Compound; Space group; System; Functional; Remark; Result; experiment
chalcopyrite ZnSnP2; I-42d; Ta substituting for Sn, 1 in 8; HSE06; -; "theoretical maximum bandgap in the neighbourhood of the Fermi energy 0.530 eV; theoretical HOMO-LUMO energy gap ΔEHL 0.486 eV; net spin magnetic moment per cell 1 μB; largest single-site spin moment (m_max) 0.565 μB"; undoped ZnSnP2 (I-42d): band gap 1.45 eV (298 K)
Cs₂NiPo₂(100) slab; Immm; film thickness 7.9 Å; GAM; doubtful: it includes the strain energy of another functional's geometry; γ_surf 0.21 J m-2; -